| formula | symmetry | method | colour CIELAB (L*) | colour CIELAB (a*) | colour CIELAB (b*) | colour CIELAB (C*) |
|---|---|---|---|---|---|---|
| Zr10MoBi5 | I422, No. 97 | DFT (r2SCAN) | 75 | 1 | 3 | 4 |
| Ca2Ag5Al4 | Fmmm, No. 69 | DFT (r2SCAN) | 83 | -3 | 7 | 8 |
| BaZr5N7 | Cmcm | DFT (r2SCAN) | 55 | -2 | -11 | 11 |
| SrAu5Ga | I-4m2 | DFT (r2SCAN) | 86 | -5 | 10 | 11 |
| Zr2VMn3 | P63/mmc, No. 194 | DFT (r2SCAN) | 79 | 1 | 3 | 3 |
| SrCaIrGa | R3m, No. 160 | r2SCAN+rVV10 | 74 | -6 | -6 | 8 |
| Li7Mg | Fm-3m, No. 225 | DFT (r2SCAN) | 92 | 2 | 6 | 6 |
| HfFe2P2 | P-3m1 | DFT (r2SCAN) | 73 | 3 | 3 | 5 |
| Pt7Ge2B2 | Cmmm, No. 65 | DFT (r2SCAN) | 80 | 0.00 | 3 | 3 |
| Sc3Mg2Ga4 | C2/m, No. 12 | DFT (r2SCAN) | 76 | 2 | 3 | 4 |
| Sc4CPSe2 | P2/m, No. 10 | DFT (r2SCAN) | 68 | -3 | 2 | 3 |
| Mg14AgGa | Amm2, No. 38 | DFT (r2SCAN) | 96 | 0.00 | 1 | 1 |